First-principles data

Task: estimate the SevenNet-l3i5 (machine-learned potential) result for a (110)-oriented Hf2CN surface (space group P4/mmm, no. 123) (4.5 Å film).
Answer: specific surface energy 1.5 J/m²

Q: What does PBE+D3(BJ) give for a sheet of β-GaS (space group P63/mmc) (3 layers)?
A: The electron affinity is 3.9 eV.

Task: estimate the DFT (LDA) result for a (110) film of MgO (about 14 Å thick, with Ni for the outermost Mg).
Answer: DOS within ~0.2 eV of E_F 0.377 states/eV per atom, spin polarization P close to the Fermi level -88.84 % and largest atomic spin magnetic moment 1.472 μ_B

Task: estimate the revPBE+D3(BJ) result for the (0001) surface of hexagonal Rb3Sb (space group P63/mmc) (11.1 Å film).
Answer: ionization energy 2.0 eV
Experimentally, Rb3Sb (P63/mmc) has an ionisation energy of 2.2 eV (film, effective photoemission threshold of photocathode).

Q: What does DFT (PBEsol) give for a (001)-oriented beta-FeP4 surface (13.7 Å film) (remark: doubtful)?
A: The mean distance to the closest neighbouring atom is 2.182 angstrom, the z_max − z_min of the slab's atomic positions is 11.91 angstrom and the minimum interatomic distance is 2.101 angstrom.

Task: estimate the r²SCAN+D3(BJ) result for a sheet of ZrTiSe3Te (space group Pm) (3 layers).
Answer: cleavage energy 0.4 J/m²

Task: estimate the SevenNet-l3i5 (machine-learned potential) result for Hf4Ti4C5 (space group C2/m, no. 12).
Answer: formation enthalpy -0.8 eV per atom

Q: What does PET-OMat-S (machine-learned potential) give for a neutral silicon-site vacancy (VSi) (site 2 of 2) in IrNiSi2 (space group Pmn2_1, no. 31) (32-atom cell, from the pure elements)?
A: The defect formation energy is 2.6 eV.

Q: What does DFT (PBE) give for a (110)-oriented film of ordered Sc0.5In0.5N (about 9 Å thick ({100} on the underlying cubic axes)) (remark: doubtful: the gap is so narrow that the bands may be crossed or inverted)?
A: The theoretical E_gap is 0.1 eV.

Q: What does DFT (PBEsol) give for a (11-20)-oriented film of SrSi2 (about 10 Å thick, with Ca for the outermost Sr)?
A: The mean distance to the closest neighbouring atom is 2.657 angstrom, the out-of-plane distance between the outermost atoms is 8.258 angstrom and the minimum distance d_min from a substitution site to any atom in the rest of the slab is 3.295 angstrom.

Task: estimate the WC result for a (100)-oriented film of ordered Zr0.5Ti0.5Si (about 8 Å thick (on the ordered crystal's own axes)).
Answer: E_vac − E_F 3.8 eV

Q: What does HSE06@PBE give for a (110)-oriented NaS2 surface (space group I-42d, no. 122) (3.4 Å film)?
A: The theoretical direct band gap is 3.441 eV.